First-principles data

Crystal & System & Method & Remark & Orientationally averaged ε_∞ \\
\hline
polar orthorhombic (Pca21) ZrO2 with Co on 6.25% of the cation sites and compensating vacancies on 3.12% of the O sites & stress-free, one quasi-random Zr30Co2O62 cell & r2SCAN+rVV10 & not checked against measurements & 5.01 \\
polar orthorhombic (Pca21) HfO2 with Ta on 6.25% of the cation sites and N on 3.12% of the anion sites & stress-free, one quasi-random Hf30Ta2O62N2 cell & r2SCAN+rVV10 & not checked against measurements & 4.90 \\
ZrO2 in the tetragonal P42/nmc phase with 3.12% zinc and 3.12% tungsten substitution on the cation sublattice & stress-free, one quasi-random Zr30ZnWO64 cell & PBEsol & not checked against measurements & 5.58 \\
ZrO2 in the tetragonal P42/nmc structure with Sc replacing 6.25% of the cations, charge-balanced by vacancies on 1.56% of the O sites & clamped to the polar phase's (111) plane at +3% biaxial strain, in its own lowest orientation, one quasi-random Zr30Sc2O63 cell & r2SCAN+rVV10 & not checked against measurements; the tetragonal cell is distorted, and is tetragonal only on average & 4.96 \\
ZrO2 in the tetragonal P42/nmc structure with Cd replacing 9.38% of the cations, charge-balanced by vacancies on 4.69% of the O sites & stress-free, one quasi-random Zr29Cd3O61 cell & r2SCAN+rVV10 & not checked against measurements; the tetragonal cell is distorted, and is tetragonal only on average & 5.01 \\
tetragonal (P42/nmc) ZrO2 with La on 6.25% of the cation sites and Ta on 6.25% of the cation sites & stress-free, one quasi-random Zr28La2Ta2O64 cell & r²SCAN & not checked against measurements & 5.04 \\
Si-doped t-ZrO2 (P42/nmc, 6.25% Si on cation sites) & clamped to the polar phase's (111) plane at +1% biaxial strain, in its own lowest orientation, one quasi-random Zr30Si2O64 cell & r2SCAN+rVV10 & not checked against measurements; the tetragonal cell is distorted, and is tetragonal only on average & 4.94 \\
Hf0.5Zr0.5O2 in the tetragonal P42/nmc structure with Y replacing 6.25% of the cations, charge-balanced by vacancies on 1.56% of the O sites & clamped to the polar phase's (001) plane at -3% biaxial strain, in its own lowest orientation, one quasi-random Hf15Zr15Y2O63 cell & r2SCAN+rVV10 & not checked against measurements & 4.88 \\
tetragonal (P42/nmc) ZrO2 with Ti on 6.25% of the cation sites & clamped to the polar phase's (111) plane at -1% biaxial strain, in its own lowest orientation, one quasi-random Zr30Ti2O64 cell & r²SCAN & not checked against measurements; the tetragonal cell is distorted, and is tetragonal only on average & 5.11 \\
Ti-doped t-ZrO2 (P42/nmc, 18.8% Ti on cation sites) & stress-free, one quasi-random Zr26Ti6O64 cell & r2SCAN+rVV10 & not checked against measurements; the tetragonal cell is distorted, and is tetragonal only on average & 5.29 \\
Ge-doped t-ZrO2 (P42/nmc, 3.12% Ge on cation sites) & stress-free, one quasi-random Zr31GeO64 cell & PBEsol & not checked against measurements & 5.56 \\
tetragonal P42/nmc phase of Hf0.5Zr0.5O2 with Ge on 3.12% of the cation sublattice and charge-uncompensated vacancies on 1.56% of the O sublattice & stress-free, one quasi-random Zr16Hf15GeO63 cell & LDA & not checked against measurements & 5.48 \\
Ta- and N-doped o-HfO2 (Pca2₁), Ta on 3.12% of cation sites and N on 1.56% of anion sites & stress-free, one quasi-random Hf31TaO63N cell & HSE06 & not checked against measurements & 4.49 \\
Y,Ge-codoped m-ZrO2 (P21/c), 12.5% Y and 6.25% Ge per cation site, compensating V_O on 3.12% of O sites & stress-free, one quasi-random Zr26Y4Ge2O62 cell & HSE06 & not checked against measurements & 4.31 \\
tetragonal (P42/nmc) Hf0.5Zr0.5O2 co-doped with La on 12.5% and Ge on 6.25% of the cation sites, with compensating vacancies on 3.12% of the O sites & stress-free, one quasi-random Hf13Zr13La4Ge2O62 cell & r2SCAN+rVV10 & not checked against measurements; the tetragonal cell is distorted, and is tetragonal only on average; the atoms moved further after the cell was relaxed, which leaves some stress & 4.76 \\
Hf0.5Zr0.5O2 in the tetragonal P42/nmc phase with 6.25% lanthanum and 6.25% tantalum substitution on the cation sublattice & clamped to the polar phase's (001) plane at -2% biaxial strain, in its own lowest orientation, one quasi-random Hf14Zr14La2Ta2O64 cell & r²SCAN & not checked against measurements; the tetragonal cell is distorted, and is tetragonal only on average & 4.81 \\
Ti-doped t-HfO2 (P42/nmc, 6.25% Ti on cation sites) & clamped to the polar phase's (111) plane at +2% biaxial strain, in its own lowest orientation, one quasi-random Hf30Ti2O64 cell & r²SCAN & not checked against measurements; the tetragonal cell is distorted, and is tetragonal only on average & 4.78 \\
ZrO2 in the tetragonal P42/nmc structure with Y replacing 6.25% of the cations, charge-balanced by vacancies on 1.56% of the O sites & clamped to the polar phase's (111) plane at 0% biaxial strain, in its own lowest orientation, one quasi-random Zr30Y2O63 cell & LDA & not checked against measurements & 5.50 \\
tetragonal (P42/nmc) HfO2 with Te on 3.12% of the cation sites & stress-free, one quasi-random Hf31TeO64 cell & r2SCAN+rVV10 & not checked against measurements; the tetragonal cell is distorted, and is tetragonal only on average; the cell is held, and may deform if free; the atoms moved further after the cell was relaxed, which leaves some stress & 4.82 \\
Hf0.5Zr0.5O2 in the polar orthorhombic Pca2_1 structure with La replacing 3.12% and Al replacing 3.12% of the cations, charge-balanced by vacancies on 1.56% of the O sites & stress-free, one quasi-random Hf15Zr15LaAlO63 cell & r²SCAN & not checked against measurements & 4.83 \\
tetragonal (P42/nmc) Hf0.5Zr0.5O2 with Mg on 6.25% of the cation sites and compensating vacancies on 3.12% of the O sites & stress-free, one quasi-random Hf15Zr15Mg2O62 cell & PBEsol & not checked against measurements; the tetragonal cell is distorted, and is tetragonal only on average & 5.20 \\
Pca2₁ Hf0.5Zr0.5O2 with 6.25% Dy on cation sites, compensated by vacancies on 1.56% of O sites & stress-free, one quasi-random Hf15Zr15Dy2O63 cell & HSE06 & not checked against measurements & 4.49 \\
tetragonal (P42/nmc) ZrO2 with Ge on 12.5% of the cation sites & stress-free, one quasi-random Zr28Ge4O64 cell & r²SCAN & not checked against measurements; the tetragonal cell is distorted, and is tetragonal only on average & 4.94 \\
ZrO2 in the tetragonal P42/nmc structure with Sm replacing 18.8% of the cations, charge-balanced by vacancies on 4.69% of the O sites & stress-free, one quasi-random Zr26Sm6O61 cell & LDA & not checked against measurements; the cell is held, and may deform if free; nearer to cubic than to tetragonal & 5.36 \\